Calculated properties

compound  case  theory  remark  result
gaseous ReH  name: rhenium monohydride  ωB97M-V without VV10//ωB97X-D3(BJ)  not checked against measurements  isotropic static electronic polarizability 9.10 Å^3
gas-phase proton-transfer reaction ZrF₄ + HI → ZrF₃I + HF  -  CCSD(T)//ωB97X-D3(BJ)  the same calculation in ωB97M-V missed its lab check on transition metals' reaction enthalpies  enthalpy change from reactants to products at 298 K 35.0 kJ mol⁻¹
bare silicon (100) with p(2×2) dimer buckling  one impact of a neutral 5 eV F atom, incident along the normal, on a line that passes 1.79 Å from Si at the top and 0.84 Å from Si 1.4 Å below the top, slab at 0 K  r2SCAN molecular dynamics  the total energy wasn't well conserved; one trajectory, not a mean  E_kin of the remaining atoms at the final time step (243 fs) 2.60 eV; final ΔE_pot (t = 243 fs) 1.92 eV; total energy absorbed by the damping that represents the bulk at the final time of 243 fs 0.58 eV
solid Zr(C5H4SiMe3)(C7H7) (C5H4SiMe3 has SMILES C[Si](C)(C)c1cc[cH-]c1, C7H7 has SMILES C1=CC=C[CH-]C=C1)  molecular crystal, space group P21/c, 4 formula units per primitive cell  rev-vdW-DF2  this method missed its lab check on differences between like compounds  Δ_subE_ZPE -4.0 kJ mol⁻¹
adsorbate-free monoclinic HfO₂(1̄11) surface  ordered monolayer of the carboxylic acid C19H38O2 (R-COOH → RCOO* + H*, R = octadecyl, H* on a surface anion), 2.29 molecules per square nanometre, with 1 in the computational cell  BEEF-vdW on rev-vdW-DF2 geometries  not checked against measurements  ΔE_rxn per molecule (vs uncoated surface + gas, negative if favourable) -3.16 eV
SiO₂ (amorphous, OH surface density 4.1/nm²)  etch step (*O)2SiF2 + CH3F(g) → (*O)SiF3 + *OCH3 (CH3F breaking the Si-O back bond; once the site has reacted with 1 HF), central Si with r(Si–F) = 1.57, 1.58 Å and r(Si–O) = 1.60, 1.61 Å before reaction, scissile bond 1.61 Å, A_cell = 1.45 nm²  transition-state theory on RPBE//r2SCAN+rVV10  r2SCAN+rVV10 missed its lab check on barriers; one patch of a glass that a learned potential made; one site of one small amorphous model; the surface is metastable, as it has a lower form  log base 10 of the number of barrier crossings per second per open site from the gas at 25 °C and 1 Torr -43.0; log base 10 of the number of barrier crossings per second per open site from the gas at 250 °C and 1 Torr -23.8; log base 10 of the number of barrier crossings per second per open site from the gas at 600 °C and 1 Torr -13.4
electron-attachment-induced fragmentation of vapor-phase Si₃Cl₈ into SiCl₃SiCl₂SiCl₂⁻ and neutral Cl  parent molecule: octachlorotrisilane  ωB97M-V//ωB97X-D3(BJ)  not checked against measurements  0 K thermochemical threshold energy 1.24 eV
am-InGaZnO₄  Ga atom (bonded to 4 O; 3.74 Å from the defect) at an O vacancy (charge 0; the missing O was bonded to 2 In, 1 Ga and 1 Zn; nearest metals Ga at 1.4 Å, In at 2.0 Å, Zn at 2.5 Å, In at 2.7 Å and Zn at 3.2 Å)  HSE06 on r2SCAN geometries  such values missed their lab check; a learned potential made the glass  C_Q(⁷¹Ga) 21.3 MHz